{"compound": "Cd(0001) on LaOBr(001) (matlockite structure)", "method": "r²SCAN+rVV10", "interfacial distance [angstrom]": 3.47}
{"compound": "tetragonal La2AgCuO2S2", "space_group": "P-4m2", "method": "r²SCAN + spin-orbit coupling", "σa/τ (undoped, 900 K) [×10¹⁸ per Ω m s]": 7.4e-05, "conductivity-to-relaxation-time ratio (undoped, c direction, 900 K) [×10¹⁸ per Ω m s]": 3.8e-05}
{"compound": "YOF(0001) [R-3m]/ZnS(0001)A [P63mc] heterojunction", "method": "r²SCAN+rVV10 with HSE06 band edges", "valence band lineup (YOF measured from ZnS) [eV]": -1.78, "conduction band lineup (YOF measured from ZnS) [eV]": 1.44}
{"compound": "tetragonal La2Ni3IrGe4", "space_group": "P-4m2", "system": "193Ir Mössbauer effect", "method": "r2SCAN", "iridium quadrupole splitting Δ [mm/s]": -1.12, "main component Vzz of the EFG tensor at Ir [×10²¹ V/m²]": -7.28, "η of the EFG at Ir": 0.00}
{"compound": "tetragonal CaMnAgP", "space_group": "P4/nmm", "method": "r²SCAN + spin-orbit coupling", "MAE/V [MJ/m³]": 0.10, "magnetocrystalline anisotropy energy [meV per magnetic atom]": 0.052}
{"compound": "trigonal TlGdMo2O8", "space_group": "P-3m1", "method": "r²SCAN + spin-orbit coupling", "MAE/V [MJ/m³]": -0.080, "magnetocrystalline anisotropy energy [meV per magnetic atom]": -0.12}
{"compound": "La3Pt5Si", "space_group": "Imma", "method": "r2SCAN", "main component Vzz of the EFG tensor at Si [×10²¹ V/m²]": 0.39, "η of the EFG at Si": 0.35}
{"compound": "rhombohedral TlNi2IrO6", "space_group": "R3", "method": "r²SCAN+U", "main component Vzz of the EFG tensor at Ir [×10²¹ V/m²]": 6.48, "η of the EFG at Ir": 0.00, "magnitude of e²qQ/h at the Ir site [MHz]": 128, "highest zero-field quadrupole resonance frequency of the Ir nuclei [MHz]": 63.9}
{"compound": "monoclinic AuC3NH5Cl", "space_group": "P21/m", "method": "r²SCAN+rVV10", "main component Vzz of the EFG tensor at N [×10²¹ V/m²]": 0.64, "η of the EFG at N": 0.51, "magnitude of e²qQ/h at the N site [MHz]": 0.319, "highest zero-field quadrupole resonance frequency of the N nuclei [MHz]": 0.280, "main component Vzz of the EFG tensor at Au [×10²¹ V/m²]": -62.5, "η of the EFG at Au": 0.01}
{"compound": "orthorhombic YFe5B2", "space_group": "Immm", "method": "r²SCAN + spin-orbit coupling", "orbital moment μL of Y for b-axis magnetisation [μ_B]": -0.008, "orbital moment μL of B for b-axis magnetisation [μ_B]": -0.002, "orbital magnetic moment of yttrium with spins along c [μ_B]": -0.010, "orbital magnetic moment of boron with spins along c [μ_B]": -0.003}
{"compound": "tetragonal SrZnSbF", "space_group": "P4/nmm", "method": "GW (G₀W₀@HSE06)", "calculated Eg [eV]": 1.0}
{"compound": "tetragonal Ga2AlSb3", "space_group": "I-4m2", "method": "r²SCAN + spin-orbit coupling", "remark": "The undoped crystal's own electrons and holes change the coefficient by 10 μV/K or more up to 10¹⁹ per cm³ at 900 K, and the second set's often at heavier doping and lower temperature too. Those values hang on the gap, and on giving electrons and holes the same relaxation time. r2SCAN usually makes a gap too narrow. HSE06 gives these bands a gap of 0.96 eV", "a-axis Seebeck coefficient αa (undoped, T = 300 K) [uV/K]": -661}
{"compound": "Cr8Mn", "space_group": "I4/mmm", "method": "r²SCAN + spin-orbit coupling", "MAE/V [MJ/m³]": -0.012, "magnetocrystalline anisotropy energy [meV per magnetic atom]": -0.0010}
{"compound": "trigonal Mn3Nb6O11", "space_group": "P-3m1", "method": "r²SCAN + spin-orbit coupling", "MAE/V [MJ/m³]": -0.024, "magnetocrystalline anisotropy energy [meV per magnetic atom]": -0.012}
{"compound": "hexagonal Ba2NiAuAs2", "space_group": "P-6m2", "method": "r²SCAN+rVV10", "magnitude of e²qQ/h at the Au site [MHz]": 600, "highest zero-field quadrupole resonance frequency of the Au nuclei [MHz]": 300}
{"compound": "cubic La12Co6Ag", "space_group": "Im-3", "method": "r2SCAN", "Curie–Weiss θ [K]": 136}
{"compound": "orthorhombic Pb3ZrTi2O9", "space_group": "Pmm2", "system": "Eu incorporated on the Pb sublattice (Eu_Pb), 1a site at (0, 0, 0)", "method": "r²SCAN with HSE06 band edges", "zero-phonon energy for electron capture at a centre of charge +1 [eV]": 1.71}
{"compound": "orthorhombic PtCu8Au2", "space_group": "Immm", "method": "r2SCAN", "main component Vzz of the EFG tensor at Pt [×10²¹ V/m²]": -4.16, "η of the EFG at Pt": 0.62, "main component Vzz of the EFG tensor at Au [×10²¹ V/m²]": 9.78, "η of the EFG at Au": 0.91, "magnitude of e²qQ/h at the Au site [MHz]": 129, "highest zero-field quadrupole resonance frequency of the Au nuclei [MHz]": 73.0}
{"compound": "orthorhombic Nd3Ti4O12", "space_group": "Pnma", "method": "r²SCAN+U shifted to the HSE06 gap", "589 nm refractive index": 1.88}
{"compound": "tetragonal Zr2FeIr", "space_group": "P4/mmm", "system": "193Ir Mössbauer effect", "method": "r2SCAN", "iridium quadrupole splitting Δ [mm/s]": -1.57, "main component Vzz of the EFG tensor at Ir [×10²¹ V/m²]": -10.2, "η of the EFG at Ir": 0.00}
{"compound": "monoclinic Mn2NbSe6", "space_group": "C2/m", "method": "r²SCAN + spin-orbit coupling", "MAE/V [MJ/m³]": 0.13, "magnetocrystalline anisotropy energy [meV per magnetic atom]": 0.053, "anisotropy field [T]": 0.81, "hardness parameter κ": 1.00, "theoretical maximum energy product [kJ/m³]": 33}
{"compound": "monoclinic Co2PdPt2", "space_group": "C2/m", "method": "r²SCAN + spin-orbit coupling", "orbital moment μL of Co for b-axis magnetisation [μ_B]": 0.085, "orbital moment μL of Pd for b-axis magnetisation [μ_B]": 0.007, "orbital moment μL of Pt for b-axis magnetisation [μ_B]": 0.104, "m_orb(Co) for M ∥ [401] [μ_B]": 0.074, "m_orb(Pd) for M ∥ [401] [μ_B]": -0.010, "m_orb(Pt) for M ∥ [401] [μ_B]": 0.114}
{"compound": "BaTiO3", "space_group": "C2221", "system": "interstitial Ba", "method": "r²SCAN with HSE06 band edges", "trap level Et − Ev (1+/2+) [eV]": 3.14, "trap depth Ec − Et (1+/2+) [eV]": 0.47}
{"compound": "Bi2Te3(0001) [R-3m]/KBiS2(10-11) [R-3m] heterojunction", "method": "r²SCAN+rVV10 with HSE06 band edges", "valence band lineup (Bi2Te3 measured from KBiS2) [eV]": -0.14, "conduction band lineup (Bi2Te3 measured from KBiS2) [eV]": -1.60}
{"compound": "3R-CaGe2", "space_group": "R-3m", "method": "HSE06 + spin-orbit coupling", "number density of carriers of each sign without doping at 300 K [per cm³]": 3.9e+20, "number density of carriers of each sign without doping at 600 K [per cm³]": 4.1e+20, "number density of carriers of each sign without doping at 900 K [per cm³]": 4.4e+20}
{"compound": "Bi3AsSe3", "space_group": "P21/m", "system": "electrons", "method": "HSE06 + spin-orbit coupling", "maximum power factor divided by relaxation time at 300 K [×10¹⁰ W/(m K² s)]": 11}
{"compound": "tetragonal AuI", "space_group": "P42/ncm", "method": "r²SCAN+rVV10", "main component Vzz of the EFG tensor at Au [×10²¹ V/m²]": -26.5, "η of the EFG at Au": 0.33, "magnitude of e²qQ/h at the Au site [MHz]": 350, "highest zero-field quadrupole resonance frequency of the Au nuclei [MHz]": 178}
{"compound": "hexagonal ScMn6Sn2Ge4", "space_group": "P6/mmm", "method": "r²SCAN + spin-orbit coupling", "orbital magnetic moment of manganese with spins along c [μ_B]": 0.022, "m_orb(Mn) for M ∥ a [μ_B]": 0.019}
{"compound": "Ti(0001)/single-layer SnS", "method": "r²SCAN+rVV10", "remark": "the sheet didn't stay whole", "interlayer distance [angstrom]": 1.727}
{"compound": "Nb2PdS6", "space_group": "C2/m", "method": "r²SCAN + spin-orbit coupling", "remark": "The undoped crystal's own electrons and holes change the coefficient by 10 μV/K or more up to 10²⁰ per cm³ at 300 K, up to 10²⁰ at 600 K and up to 10²¹ at 900 K, and the second set's often at heavier doping and lower temperature too. Those values, of which some even have their sign reversed, hang on the overlap, and on giving electrons and holes the same relaxation time. r2SCAN can close a real gap. HSE06 gives these bands a gap of 0.01 eV", "intrinsic Seebeck coefficient at 300 K with DOS scattering [uV/K]": 9}
{"compound": "orthorhombic YBO2Se", "space_group": "Cmc21", "system": "for T = 300 K", "method": "r2SCAN", "frequency at 50% cumulative lattice thermal conductivity for 100 nm grains [cm⁻¹]": 111, "frequency at 90% cumulative lattice thermal conductivity for 100 nm grains [cm⁻¹]": 679}
{"compound": "In0.5625Al0.4375P/In0.875Al0.125P on In0.5625Al0.4375P(110)", "method": "HSE06 + spin-orbit coupling", "conduction band lineup (In0.875Al0.125P measured from In0.5625Al0.4375P) [eV]": -0.240}